Simulation summary

At the SevenNet-l3i5 (machine-learned potential) level, Zr2N2O(1 0 0) (space group I4/mmm) (10.0 Å thick film) shows a surface energy of 0.89 J/m².

According to DFT-PBEsol, KHS(11-20) (space group R3m) (7.4 Å thick film) has a surface energy of 0.22 J/m².

At the WC level, Cu3Co(0 1 0) (space group C2/m) (6.1 Å thick film) (remark: doubtful: it includes the strain energy of another functional's geometry) shows a surface energy of 2.50 J/m².

According to DFT-r2SCAN, Al2Fe3B2(1 1 0) (space group Cmmm) (8.5 Å thick film) (remark: doubtful: it includes the strain energy of another functional's geometry) has a surface energy of 2.74 J/m².